Calculated properties

- C54 TiSi2 in Fddd, no. 70: DFT (PBE) distance from titanium to the furthest atom in its first coordination sphere 2.786 angstrom